Relaxed structures from a DFT study of Fe on Al's site in Al8SbAs7 (F-43m)

They can include metastable forms and reference structures, such as a clean host or a free molecule. Learned potentials proposed many of the starting structures, and made any amorphous part.

A periodic cell (Al31As28FeSb4, charge -2, atomic moments summing to 2.8 μB), relaxed in r2SCAN with forces of up to 0.12 eV/Å left:
64
Lattice="0 11.485 0 -11.485 0 0 0 0 11.485" pbc="T T T"
Sb -11.483 0.002 0.003
As -5.742 0.013 0.002
As -2.862 2.871 0.002
As -11.471 5.742 0.002
As -8.612 8.622 0.001
Al -4.306 1.438 1.425
Al -1.435 4.319 1.432
Al -10.045 7.178 1.425
Al -7.164 10.048 1.433
Al -9.988 1.496 1.488
Al -7.229 4.255 1.486
Al -4.25 7.233 1.488
Al -1.498 9.986 1.488
As -2.873 0.012 2.861
As -5.734 2.87 2.86
As -0.006 2.87 2.866
As -8.614 5.75 2.86
As -2.869 5.742 2.877
As -11.472 8.611 2.861
As -5.742 8.614 2.878
As -8.614 11.478 2.866
Al -7.231 1.493 4.244
Al -9.991 4.253 4.244
Al -1.439 1.432 4.315
Al -4.351 4.333 4.335
Al -7.151 7.133 4.335
Al -1.509 7.271 4.267
Al -10.052 10.045 4.315
Al -4.212 9.975 4.268
As -11.478 0.006 5.74
As -8.614 2.87 5.735
As -2.869 2.879 5.736
Sb -0.006 5.736 5.735
As -8.605 8.615 5.735
Sb -5.749 11.478 5.735
As -5.708 5.777 5.771
As -2.891 8.592 5.76
Al -7.145 4.338 7.124
Al -1.454 10.03 7.133
Al -10.048 1.436 7.166
Al -4.25 1.489 7.229
Al -9.994 7.233 7.229
Fe -4.302 7.182 7.164
Al -1.515 4.267 7.274
Al -7.217 9.969 7.274
As -8.615 0.016 8.609
As -11.468 2.869 8.609
As -5.737 2.887 8.605
As -8.597 5.747 8.606
As -2.897 5.78 8.577
As -5.703 8.586 8.577
As -0.01 8.614 8.609
As -2.87 11.474 8.61
Al -7.163 1.441 10.04
Al -1.492 1.489 9.983
Al -10.043 4.321 10.04
Al -4.202 4.277 9.963
Al -1.454 7.128 10.03
Al -7.207 7.282 9.963
Al -9.995 9.992 9.983
Al -4.356 10.03 10.031
As -8.609 2.875 11.472
Sb -5.743 5.741 11.468
As -2.87 8.613 11.467

A periodic cell (Al31As28FeSb4, atomic moments summing to 4.2 μB), relaxed in r2SCAN with forces of up to 0.10 eV/Å left:
64
Lattice="0 11.485 0 -11.485 0 0 0 0 11.485" pbc="T T T"
Sb -11.481 0.004 -0.001
As -2.865 2.871 0.003
As -8.612 8.619 0.002
Al -4.304 1.429 1.431
Al -1.426 4.312 1.427
Al -10.054 7.18 1.43
Al -7.172 10.058 1.427
Al -9.987 1.497 1.488
Al -7.234 4.25 1.486
Al -4.247 7.236 1.486
Al -1.488 9.995 1.49
As -2.866 0.002 2.871
As -5.736 2.874 2.865
As -0.002 2.872 2.865
As -8.61 5.748 2.865
As -2.868 5.74 2.862
As -11.482 8.618 2.872
As -5.744 8.616 2.861
As -8.612 11.482 2.865
Al -7.235 1.496 4.241
Al -9.989 4.249 4.241
Al -1.493 7.233 4.249
Al -4.251 9.991 4.249
Al -1.427 1.43 4.307
Al -4.304 4.314 4.307
Al -7.17 7.18 4.306
Al -10.053 10.056 4.307
Sb -5.744 0.008 5.734
As -8.612 2.872 5.74
As -2.867 2.87 5.731
Sb -11.476 5.74 5.734
As -5.733 5.752 5.743
As -8.614 8.616 5.731
As -0.003 11.481 5.738
As -2.893 8.591 5.765
Al -10.053 1.43 7.163
Al -4.247 1.494 7.229
Al -7.172 4.312 7.168
Al -1.488 4.25 7.224
Al -9.991 7.236 7.23
Fe -4.313 7.172 7.172
Al -7.234 9.996 7.224
Al -1.436 10.049 7.174
As -8.61 0.01 8.61
As -2.866 0.003 8.611
As -11.474 2.873 8.61
As -5.741 2.874 8.607
As -8.61 5.743 8.607
As -2.874 5.756 8.596
As -11.481 8.618 8.611
As -5.728 8.61 8.596
Al -7.169 1.437 10.048
Al -1.486 1.496 9.99
Al -10.047 4.315 10.048
Al -4.242 4.251 9.988
Al -7.233 7.241 9.988
Al -1.431 7.179 10.046
Al -9.989 9.998 9.99
Al -4.305 10.053 10.046
As -5.74 0.003 11.478
As -8.611 2.874 11.473
As -11.481 5.745 11.479
Sb -5.74 5.742 11.482
As -2.866 8.618 11.476

A periodic cell (Al31As28FeSb4, charge +2, atomic moments summing to 3.1 μB), relaxed in r2SCAN with forces of up to 0.12 eV/Å left:
64
Lattice="0 11.485 0 -11.485 0 0 0 0 11.485" pbc="T T T"
Sb -11.483 0.001 -0.001
As -2.867 2.871 0.01
Sb -5.746 5.738 0.003
As -8.613 8.617 0.01
Al -4.305 1.424 1.429
Al -1.421 4.321 1.419
Al -10.06 7.179 1.429
Al -7.163 10.063 1.419
Al -9.965 1.519 1.495
Al -7.239 4.245 1.494
Al -4.236 7.248 1.486
Al -1.491 9.993 1.497
As -2.862 0.007 2.868
As -5.73 2.877 2.864
As -0.015 2.871 2.87
As -2.874 5.731 2.862
As -8.607 5.753 2.863
As -11.477 8.621 2.868
As -5.753 8.61 2.862
As -8.613 11.469 2.87
Al -7.236 1.516 4.222
Al -9.968 4.248 4.222
Al -1.498 7.247 4.222
Al -4.237 9.986 4.221
Al -1.426 1.422 4.311
Al -4.303 4.317 4.312
Al -7.167 7.18 4.311
Al -10.062 10.058 4.311
As -2.873 2.866 5.722
Sb -0.003 5.739 5.742
As -8.618 8.611 5.722
Sb -5.745 11.481 5.742
As -0.006 11.478 5.738
As -8.614 2.87 5.752
As -5.727 5.757 5.757
As -2.91 8.574 5.795
Al -10.061 1.423 7.159
Al -4.237 1.514 7.238
Al -1.504 4.242 7.219
Al -7.167 4.317 7.173
Al -9.97 7.247 7.238
Fe -4.316 7.167 7.178
Al -7.242 9.979 7.219
Al -1.427 10.057 7.176
As -8.604 0.012 8.608
As -11.472 2.88 8.608
As -5.753 2.869 8.611
As -8.615 5.73 8.611
As -2.891 5.766 8.597
As -5.717 8.593 8.597
As -0.005 8.614 8.613
As -2.87 11.479 8.612
Al -1.489 1.519 9.973
Al -4.24 4.244 9.98
Al -7.24 7.244 9.979
Al -9.965 9.995 9.974
Al -7.166 1.429 10.055
Al -10.055 4.317 10.055
Al -1.428 7.187 10.054
Al -4.297 10.056 10.054
As -5.739 0 11.477
As -8.609 2.874 11.467
As -11.484 5.745 11.477
As -2.865 8.619 11.475

A periodic cell (Al63As56FeSb8, charge +2, atomic moments summing to 3 μB), relaxed in r2SCAN:
128
Lattice="-11.485 0 11.485 0 11.485 11.485 -11.485 11.485 0" pbc="T T T"
As -2.884 2.884 0.004
As -8.597 8.606 0.017
As -0.051 2.843 2.829
As -8.65 11.467 2.83
As -2.889 0.02 2.881
As -5.732 2.883 2.875
As -8.603 5.755 2.876
As -11.461 8.604 2.885
As -5.741 8.62 2.878
Al -4.311 4.322 4.311
Al -7.164 7.176 4.316
Al -10.052 10.049 4.329
Al -12.931 12.897 4.338
Sb -5.743 0.013 5.74
As -8.605 2.882 5.747
As -2.87 2.886 5.742
Sb -11.478 5.747 5.742
As -5.733 5.751 5.75
As -8.6 8.619 5.74
As -11.482 11.483 5.75
As -8.616 14.344 5.743
As -14.355 8.616 5.75
Al -7.17 4.321 7.17
Al -9.993 7.247 7.235
Al -4.301 7.185 7.173
Al -7.23 9.991 7.242
Al -12.916 10.052 7.18
Al -10.057 12.914 7.181
Al -15.723 12.968 7.241
Al -12.973 15.73 7.248
As -8.599 0.021 8.592
As -11.473 2.885 8.596
As -5.735 2.885 8.608
As -14.354 5.757 8.61
As -8.607 5.753 8.605
As -2.858 5.769 8.619
As -17.215 8.618 8.611
As -11.488 8.619 8.616
As -5.719 8.624 8.62
As -14.348 11.481 8.618
As -8.607 11.495 8.613
As -11.473 14.362 8.616
As -5.754 14.356 8.609
As -8.612 17.216 8.612
Al -10.07 4.342 10.024
Al -12.918 7.184 10.049
Al -7.241 7.252 9.985
Al -9.987 9.991 9.988
Al -18.625 12.898 10.032
Al -12.973 12.982 9.99
Al -15.712 15.729 9.988
Al -15.786 10.052 10.051
Al -4.301 10.074 10.057
Al -7.173 12.921 10.056
Al -10.049 15.797 10.058
Al -12.897 18.67 10.064
As -8.648 2.845 11.426
Sb -17.225 5.749 11.484
Sb -5.746 5.747 11.473
As -11.488 5.751 11.479
As -14.351 8.619 11.481
As -8.61 8.623 11.491
As -2.836 8.652 11.486
As -17.217 11.482 11.484
Sb -11.478 11.494 11.485
As -5.737 11.491 11.481
As -14.346 14.362 11.491
As -8.608 14.362 11.479
As -11.479 17.232 11.484
Sb -22.877 11.594 11.57
Al -12.94 4.338 12.894
Al -10.059 7.185 12.904
Al -18.638 10.049 12.913
Al -7.173 10.067 12.912
Al -15.784 12.915 12.906
Al -4.325 12.928 12.913
Al -12.905 15.798 12.914
Al -10.046 18.647 12.917
Al -15.732 7.244 12.973
Al -12.975 9.992 12.976
Al -9.984 12.984 12.979
Al -18.738 15.702 12.996
Al -7.234 15.731 12.979
Al -15.72 18.732 13.002
Fe -21.391 13.075 13.057
Al -12.955 21.492 13.051
As -8.622 5.751 14.341
As -17.219 14.345 14.348
As -14.359 5.749 14.358
As -11.473 8.622 14.351
As -5.756 8.618 14.351
As -14.35 11.498 14.354
As -8.609 11.487 14.354
As -11.484 14.362 14.354
As -14.35 17.218 14.353
Al -12.976 7.25 15.72
Al -15.72 9.992 15.73
Al -18.732 12.973 15.715
Al -7.236 12.986 15.727
Al -21.453 15.7 15.706
Al -9.985 15.731 15.728
Al -12.987 18.715 15.741
Al -15.741 21.459 15.741
Al -10.051 10.067 15.788
Al -12.907 12.921 15.79
Al -15.799 15.799 15.795
Al -18.653 18.653 15.795
Sb -11.488 5.742 17.213
As -14.341 8.626 17.241
As -8.614 8.617 17.205
Sb -17.224 11.492 17.224
As -11.48 11.492 17.224
As -14.353 14.357 17.209
As -17.227 17.227 17.222
Al -10.051 12.928 18.64
Al -18.654 15.797 18.649
Al -12.903 10.074 18.661
Al -15.722 12.99 18.725
Al -12.992 15.736 18.71
Al -21.449 18.729 18.725
Al -15.798 18.658 18.653
Al -18.712 21.457 18.709
As -11.475 8.651 20.124
As -14.326 11.495 20.12
Al -12.963 13.027 21.484
Al -15.74 15.736 21.456
Al -18.712 18.716 21.459
Al -21.403 21.493 21.491

A periodic cell (Al63As56FeSb8, charge -1, atomic moments summing to 3.5 μB), relaxed in r2SCAN:
128
Lattice="-11.485 0 11.485 0 11.485 11.485 -11.485 11.485 0" pbc="T T T"
As -8.612 8.614 0.001
As -5.735 2.871 2.871
As -8.612 5.749 2.871
As -2.871 5.74 2.869
As -5.746 8.614 2.867
As -14.349 11.488 2.871
As -8.627 11.453 2.881
As -11.485 14.345 2.87
Al -4.305 4.312 4.313
Al -7.17 7.177 4.313
Al -10.038 10.046 4.307
Al -12.91 12.946 4.295
As -2.877 2.869 5.745
As -5.739 5.743 5.742
As -14.357 8.612 5.746
As -8.613 8.604 5.747
As -2.87 8.619 5.749
Sb -17.225 11.482 5.746
As -11.49 11.486 5.728
As -8.621 14.353 5.732
As -8.613 2.871 5.75
Al -7.169 4.313 7.176
Al -9.988 7.235 7.239
Al -4.308 7.176 7.174
Al -7.232 9.991 7.231
Al -12.912 10.058 7.166
Al -10.057 12.914 7.157
Al -15.735 12.985 7.24
Al -12.979 15.737 7.231
As -8.618 0 8.62
As -11.483 2.864 8.62
As -5.746 2.871 8.614
As -14.357 5.744 8.614
As -8.61 5.745 8.608
As -2.868 5.749 8.615
As -17.224 8.611 8.613
As -11.492 8.614 8.613
As -5.732 8.619 8.613
As 0 8.621 8.622
As -14.355 11.48 8.611
As -8.615 11.491 8.607
As -2.859 11.483 8.624
As -11.48 14.355 8.608
As -5.75 14.355 8.611
As -8.612 17.217 8.611
Al -10.043 4.312 10.049
Al -7.231 7.236 9.987
Al -9.987 9.989 9.986
Al -12.979 12.981 9.988
Al -15.737 15.737 9.989
Al -12.913 7.168 10.057
Al -15.799 10.056 10.054
Al -4.3 10.054 10.055
Al -18.669 12.929 10.057
Al -7.173 12.912 10.051
Al -10.055 15.794 10.051
Al -12.916 18.668 10.052
As -8.627 2.872 11.438
As -14.348 2.872 11.492
Sb -17.222 5.741 11.481
As -11.492 5.734 11.489
As -14.357 8.612 11.479
As -8.614 8.61 11.489
As -17.235 11.478 11.484
Sb -11.485 11.482 11.482
As -5.737 11.487 11.486
Sb -22.879 11.567 11.548
As -14.361 14.354 11.489
As -8.611 14.356 11.48
Sb -17.235 17.223 11.495
As -11.485 17.229 11.483
As -14.34 20.113 11.489
Al -12.901 4.288 12.948
Al -10.057 7.163 12.916
Al -18.678 10.062 12.937
Al -7.172 10.052 12.912
Al -15.809 12.913 12.914
Al -4.297 12.918 12.918
Al -12.917 15.795 12.912
Al -10.052 18.667 12.915
Al -15.733 7.236 12.985
Al -12.981 9.988 12.981
Fe -21.389 13.041 13.038
Al -9.991 12.978 12.978
Al -18.755 15.706 12.956
Al -7.233 15.735 12.98
Al -15.726 18.727 12.974
Al -12.936 21.518 12.951
As -8.621 5.738 14.356
As -11.481 8.611 14.357
As -5.749 8.612 14.356
As -14.36 11.489 14.355
As -8.611 11.48 14.357
As -17.237 14.35 14.352
As -11.49 14.356 14.357
As -14.358 17.217 14.355
As -11.486 20.097 14.354
Al -12.981 7.233 15.739
Al -15.739 9.992 15.736
Al -18.743 12.95 15.716
Al -7.233 12.98 15.736
Al -21.511 15.724 15.723
Al -9.988 15.735 15.735
Al -12.977 18.719 15.73
Al -15.73 21.479 15.727
Al -10.055 10.053 15.797
Al -12.916 12.911 15.797
Al -15.805 15.785 15.789
Al -18.667 18.65 15.789
As -8.612 8.614 17.221
Sb -17.222 11.497 17.232
As -11.484 11.484 17.232
As -14.356 14.354 17.22
Sb -22.962 17.242 17.239
As -17.23 17.223 17.225
Sb -11.488 17.223 17.232
Al -18.668 15.785 18.647
Al -12.916 10.052 18.667
Al -10.052 12.916 18.67
Al -15.723 12.975 18.731
Al -12.977 15.723 18.728
Al -21.476 18.732 18.732
Al -15.797 18.656 18.658
Al -18.728 21.479 18.727
Al -12.947 12.951 21.513
Al -15.728 15.722 21.478
Al -18.726 18.719 21.477
Al -21.504 21.501 21.507

A periodic cell (Al63As56FeSb8, atomic moments summing to 4.1 μB), relaxed in r2SCAN:
128
Lattice="-11.485 0 11.485 0 11.485 11.485 -11.485 11.485 0" pbc="T T T"
As -2.872 2.874 0.006
As -8.611 8.613 0.007
As -2.873 0.008 2.873
As -5.737 2.873 2.872
As -0.023 2.863 2.862
As -8.611 5.749 2.872
As -2.873 5.743 2.875
As -11.478 8.613 2.872
As -5.742 8.612 2.874
As -8.623 11.462 2.862
Al -4.31 4.313 4.313
Al -7.172 7.175 4.313
Al -10.051 10.049 4.316
Al -12.922 12.919 4.316
Sb -5.741 0.002 5.743
As -8.612 2.873 5.748
As -2.873 2.875 5.743
Sb -11.484 5.744 5.743
As -5.74 5.745 5.745
As -14.357 8.613 5.747
As -8.611 8.612 5.743
As -11.486 11.485 5.742
As -8.618 14.353 5.742
As -2.867 8.618 5.753
Al -7.172 4.313 7.174
Al -9.991 7.239 7.239
Al -4.308 7.177 7.177
Al -7.234 9.992 7.239
Al -12.916 10.054 7.173
Al -10.054 12.915 7.173
Al -15.731 12.98 7.239
Al -12.978 15.736 7.239
As -8.611 0.007 8.611
As -11.478 2.874 8.611
As -5.742 2.875 8.612
As -14.357 5.748 8.613
As -8.61 5.743 8.612
As -2.867 5.754 8.617
As -17.222 8.613 8.612
As -11.49 8.615 8.614
As -5.732 8.618 8.618
As 0 8.628 8.627
As -14.355 11.48 8.614
As -8.613 11.491 8.614
As -2.856 11.485 8.628
As -11.479 14.356 8.614
As -5.749 14.357 8.612
As -8.613 17.222 8.612
Al -10.051 4.315 10.048
Al -7.233 7.24 9.992
Al -9.99 9.991 9.991
Al -18.655 12.92 10.048
Al -12.979 12.98 9.991
Al -15.73 15.736 9.991
Al -12.916 7.174 10.053
Al -15.796 10.054 10.053
Al -4.306 10.058 10.058
Al -7.174 12.917 10.054
Al -10.053 15.796 10.053
Al -12.912 18.664 10.058
As -8.623 2.862 11.462
Sb -17.225 5.744 11.484
As -11.486 5.742 11.484
As -14.355 8.615 11.478
As -8.614 8.614 11.49
As -2.857 8.628 11.484
Sb -22.905 11.549 11.548
As -17.229 11.485 11.483
Sb -11.483 11.487 11.486
As -5.743 11.487 11.486
As -14.356 14.356 11.49
As -8.612 14.358 11.48
Sb -17.226 17.229 11.488
As -11.483 17.227 11.486
Al -12.922 4.316 12.919
Al -10.055 7.173 12.915
Al -18.654 10.048 12.918
Al -7.175 10.054 12.916
Al -15.797 12.915 12.915
Al -4.311 12.919 12.918
Al -12.916 15.796 12.916
Al -10.051 18.659 12.917
Al -15.731 7.239 12.979
Al -12.979 9.991 12.979
Fe -21.417 13.039 13.038
Al -9.989 12.981 12.98
Al -18.732 15.723 12.972
Al -7.235 15.735 12.979
Al -15.726 18.728 12.98
Al -12.96 21.495 12.984
As -8.617 5.743 14.352
As -11.479 8.614 14.356
As -5.749 8.613 14.356
As -14.355 11.491 14.356
As -8.613 11.481 14.357
As -17.228 14.353 14.352
As -11.489 14.358 14.357
As -14.357 17.221 14.355
Al -12.978 7.239 15.736
Al -15.73 9.992 15.735
Al -18.732 12.972 15.723
Al -7.235 12.981 15.734
Al -21.483 15.723 15.723
Al -9.989 15.734 15.733
Al -12.98 18.721 15.732
Al -15.733 21.474 15.732
Al -10.053 10.054 15.795
Al -12.916 12.917 15.795
Al -15.801 15.793 15.792
Al -18.661 18.654 15.792
As -8.613 8.613 17.22
Sb -17.226 11.489 17.229
As -11.483 11.487 17.227
As -14.357 14.357 17.22
Sb -22.967 17.23 17.229
As -17.229 17.226 17.225
Al -12.911 10.058 18.663
Al -10.051 12.918 18.658
Al -15.726 12.982 18.728
Al -12.981 15.733 18.72
Al -18.662 15.793 18.654
Al -21.474 18.729 18.728
Al -15.797 18.658 18.657
Al -18.721 21.474 18.72
Al -12.959 12.985 21.494
Al -15.733 15.733 21.473
Al -18.722 18.721 21.473
Al -21.469 21.495 21.494

A periodic cell (Al31As28FeSb4, charge +2, net moment 3 μB), relaxed in HSE06:
64
Lattice="0 11.485 0 -11.485 0 0 0 0 11.485" pbc="T T T"
As -2.893 2.886 0.014
Sb -5.743 5.747 0
As -8.604 8.597 0.014
As -2.844 8.646 0.002
Sb -11.426 0.064 0.069
Al -4.323 1.426 1.431
Al -1.458 4.344 1.401
Al -10.065 7.167 1.431
Al -7.146 10.032 1.401
Al -7.251 4.24 1.469
Al -4.242 7.248 1.474
Al -1.485 10.005 1.54
Fe -9.894 1.596 1.603
As -2.884 0.015 2.878
As -0.079 2.85 2.868
As -5.743 2.879 2.854
As -8.611 5.748 2.854
As -2.886 5.742 2.875
As -11.474 8.606 2.878
As -5.748 8.604 2.875
As -8.64 11.411 2.868
Al -7.26 1.533 4.207
Al -9.957 4.231 4.207
Al -1.51 7.242 4.232
Al -4.248 9.98 4.232
Al -1.47 1.409 4.349
Al -4.326 4.314 4.31
Al -7.175 7.164 4.31
Al -10.081 10.02 4.349
As -0.005 0 5.748
As -2.886 2.881 5.74
As -5.742 5.748 5.74
Sb -0.017 5.737 5.739
As -8.609 8.604 5.739
Sb -5.753 11.473 5.738
As -8.62 2.871 5.757
As -2.871 8.619 5.764
Al -10.065 1.425 7.17
Al -4.253 1.522 7.241
Al -7.166 4.324 7.168
Al -1.511 4.251 7.239
Al -9.968 7.237 7.241
Al -4.316 7.174 7.175
Al -7.239 9.979 7.239
Al -1.427 10.063 7.177
As -8.597 0.027 8.6
As -2.85 0 8.641
As -11.462 2.893 8.6
As -5.75 2.884 8.611
As -8.607 5.739 8.611
As -2.864 5.768 8.617
As -5.722 8.626 8.617
As -0.006 8.64 8.641
Al -7.157 1.437 10.044
Al -1.483 1.577 9.988
Al -10.053 4.333 10.044
Al -4.254 4.268 9.971
Al -7.222 7.236 9.971
Al -9.913 10.007 9.988
Al -1.431 7.183 10.068
Al -4.307 10.059 10.068
As -8.642 2.847 11.444
As -5.742 0.007 11.48
As -11.483 5.748 11.48

A periodic cell (Al31As28FeSb4, net moment 5 μB), relaxed in HSE06:
64
Lattice="0 11.485 0 -11.485 0 0 0 0 11.485" pbc="T T T"
Sb -11.443 0.043 0.033
As -2.881 2.872 0.002
Sb -5.745 5.741 0
As -8.614 8.605 0.002
Al -4.319 1.427 1.429
Al -1.448 4.315 1.428
Al -10.06 7.167 1.429
Al -7.171 10.039 1.428
Al -7.253 4.234 1.471
Al -4.25 7.236 1.486
Al -1.481 10.005 1.493
Fe -9.938 1.548 1.56
As -2.877 0.004 2.868
As -5.75 2.867 2.861
As -0.047 2.866 2.871
As -8.619 5.736 2.861
As -2.881 5.74 2.871
As -11.482 8.609 2.868
As -5.746 8.605 2.871
As -8.62 11.439 2.871
Al -7.249 1.484 4.235
Al -10.002 4.237 4.235
Al -1.499 7.234 4.248
Al -4.252 9.988 4.247
Al -1.452 1.429 4.32
Al -4.323 4.304 4.304
Al -7.182 7.163 4.304
Al -10.057 10.034 4.32
Sb -5.743 -0.001 5.739
As -8.621 2.865 5.737
As -2.884 2.872 5.739
As -5.748 5.739 5.737
Sb -0.002 5.743 5.739
As -8.614 8.602 5.739
As -2.872 8.614 5.749
As -0.004 11.482 5.737
Al -10.059 1.427 7.169
Al -4.251 1.494 7.24
Al -7.181 4.305 7.166
Al -1.5 4.25 7.23
Al -9.992 7.235 7.24
Al -4.316 7.17 7.171
Al -7.236 9.986 7.23
Al -1.432 10.054 7.175
As -8.611 0.005 8.604
As -11.481 2.875 8.604
As -5.75 2.872 8.606
As -8.614 5.736 8.606
As -2.873 5.751 8.612
As -5.735 8.613 8.612
As -0.004 8.624 8.623
As -2.862 11.482 8.623
Al -7.174 1.433 10.043
Al -1.482 1.508 10.003
Al -10.053 4.312 10.043
Al -4.257 4.251 9.987
Al -7.235 7.229 9.987
Al -9.978 10.004 10.003
Al -1.434 7.174 10.056
Al -4.312 10.052 10.056
As -8.627 2.859 11.447
As -0.004 5.737 11.48
As -2.863 8.623 11.481
As -5.749 11.482 11.48

A periodic cell (Al31As28FeSb4, charge -1, net moment 4 μB), relaxed in HSE06:
64
Lattice="0 11.485 0 -11.485 0 0 0 0 11.485" pbc="T T T"
Sb -11.445 0.051 0.044
Sb -5.736 5.749 0.003
Al -4.318 1.426 1.426
Al -1.446 4.31 1.443
Al -10.058 7.168 1.427
Al -7.179 10.046 1.448
Al -7.249 4.232 1.455
Al -4.247 7.24 1.491
Al -1.474 10.011 1.456
Fe -9.961 1.547 1.569
As -2.871 0 2.862
As -5.749 2.866 2.863
As -0.066 2.89 2.887
As -8.619 5.732 2.861
As -2.883 5.745 2.872
As -11.481 8.618 2.861
As -5.743 8.603 2.871
As -8.592 11.446 2.877
Al -7.241 1.458 4.238
Al -10.022 4.234 4.233
Al -1.489 7.236 4.242
Al -4.25 9.991 4.244
Al -1.446 1.445 4.309
Al -4.323 4.303 4.304
Al -7.186 7.164 4.302
Al -10.033 10.053 4.297
As 0 -0.001 5.729
As -8.62 2.862 5.729
As -2.886 2.872 5.742
Sb -11.48 5.749 5.744
As -5.752 5.737 5.739
As -8.617 8.604 5.738
As -2.87 8.612 5.745
Sb -5.73 0.001 5.751
Al -10.058 1.427 7.172
Al -4.248 1.495 7.243
Al -1.492 4.246 7.23
Al -7.188 4.299 7.168
Al -9.993 7.238 7.241
Al -4.316 7.17 7.17
Al -7.24 9.99 7.23
Al -1.428 10.056 7.17
As -5.748 2.869 8.605
As -0.001 2.868 8.613
As -8.619 5.737 8.606
As -2.873 5.746 8.61
As -5.742 8.61 8.611
As -0.005 8.618 8.616
As -8.618 11.483 8.612
As -2.871 11.479 8.611
Al -1.475 1.462 10.01
Al -4.257 4.246 9.991
Al -7.242 7.228 9.992
Al -10.022 10.017 10.017
Al -7.189 1.45 10.051
Al -10.035 4.292 10.057
Al -1.432 7.172 10.053
Al -4.315 10.053 10.053
As -8.608 2.869 11.453
As -2.874 2.866 11.481
As -0.003 5.732 11.479
As -8.619 8.614 11.482
As -2.873 8.614 11.475
As -5.754 11.481 11.477

A periodic cell (Al31As28FeSb4, charge +1, net moment 4 μB), relaxed in HSE06:
64
Lattice="0 11.485 0 -11.485 0 0 0 0 11.485" pbc="T T T"
Sb -11.444 0.042 0.04
As -2.896 2.885 0.008
As -8.601 8.59 0.008
As -2.853 8.633 -0.001
Al -4.323 1.423 1.428
Al -1.465 4.338 1.418
Al -10.063 7.163 1.428
Al -7.148 10.021 1.418
Al -7.256 4.23 1.467
Al -4.25 7.236 1.485
Al -1.489 9.997 1.535
Fe -9.91 1.576 1.598
As -0.083 2.841 2.846
As -8.645 11.404 2.846
As -2.888 0.005 2.877
As -5.753 2.867 2.852
As -8.619 5.734 2.851
As -2.888 5.743 2.876
As -11.481 8.598 2.877
As -5.743 8.598 2.876
Al -7.258 1.502 4.219
Al -9.984 4.228 4.219
Al -1.469 1.414 4.336
Al -4.33 4.306 4.304
Al -7.18 7.157 4.304
Al -1.509 7.237 4.253
Al -10.072 10.018 4.336
Al -4.25 9.977 4.253
As -8.627 2.859 5.731
As -2.888 2.875 5.739
As -5.747 5.739 5.737
Sb -0.01 5.73 5.726
As -8.611 8.598 5.739
Sb -5.756 11.476 5.726
As -0.005 11.481 5.739
As -2.869 8.617 5.762
Al -10.062 1.424 7.165
Al -4.252 1.505 7.241
Al -7.18 4.306 7.158
Al -1.507 4.253 7.232
Al -9.981 7.234 7.241
Al -4.316 7.17 7.172
Al -7.234 9.979 7.231
Al -1.426 10.06 7.18
As -8.6 0.015 8.594
As -2.85 0 8.639
As -11.471 2.886 8.594
As -5.753 2.875 8.602
As -8.612 5.733 8.602
As -2.869 5.758 8.613
As -5.728 8.617 8.613
As -0.002 8.636 8.639
Al -7.163 1.43 10.039
Al -1.48 1.568 10.006
Al -10.056 4.323 10.039
Al -4.26 4.26 9.978
Al -7.226 7.226 9.978
Al -9.918 10.006 10.006
Al -1.432 7.177 10.062
Al -4.309 10.054 10.062
As -8.649 2.837 11.436
Sb -5.749 5.738 11.479
As -0.004 5.74 11.479
As -5.746 11.482 11.479

A periodic cell (Al31As28FeSb4, charge -3, net moment 2 μB), relaxed in HSE06 with forces of up to 0.12 eV/Å left:
64
Lattice="0 11.485 0 -11.485 0 0 0 0 11.485" pbc="T T T"
As -2.86 2.871 0.01
Sb -5.744 5.743 0.01
As -8.616 8.626 0.01
Sb -11.425 0.061 0.05
Al -4.312 1.432 1.433
Al -10.054 7.174 1.434
Al -1.472 10.014 1.448
Fe -9.948 1.538 1.542
Al -7.283 4.202 1.455
Al -1.423 4.283 1.485
Al -4.237 7.249 1.5
Al -7.203 10.063 1.485
As -2.86 0.011 2.86
As -5.754 2.862 2.865
As -0.008 2.857 2.856
As -8.623 5.732 2.864
As -2.881 5.742 2.869
As -11.475 8.627 2.86
As -5.744 8.605 2.869
As -8.63 11.478 2.856
Al -7.271 1.45 4.22
Al -10.036 4.215 4.22
Al -1.497 7.248 4.227
Al -4.238 9.989 4.227
Al -1.426 1.482 4.279
Al -4.32 4.292 4.291
Al -7.194 7.166 4.29
Al -10.005 10.061 4.28
As -0.002 0 5.723
As -8.62 2.866 5.731
As -2.887 2.872 5.73
As -5.749 5.737 5.738
As -8.614 8.599 5.73
As -2.871 8.615 5.74
Sb -5.731 0.006 5.759
Sb -11.48 5.755 5.759
Al -10.054 1.432 7.177
Al -1.511 4.226 7.247
Al -7.198 4.288 7.176
Al -4.306 7.18 7.182
Al -7.261 9.976 7.247
Al -1.437 10.049 7.174
Al -4.233 1.515 7.258
Al -9.971 7.253 7.258
As -8.623 0.003 8.618
As -11.484 2.862 8.618
As -5.751 2.873 8.606
As -8.613 5.735 8.606
As -2.875 5.75 8.616
As -5.736 8.611 8.616
As -0.009 8.615 8.604
As -2.872 11.477 8.604
Al -1.482 1.453 10.013
Al -4.243 4.226 9.989
Al -7.26 7.244 9.989
Al -1.437 7.179 10.048
Al -10.033 10.004 10.012
Al -4.307 10.049 10.048
Al -7.211 1.471 10.058
Al -10.015 4.275 10.057
As -8.633 2.854 11.462
As -0.004 5.729 11.477
As -2.874 8.612 11.469
As -5.757 11.482 11.478
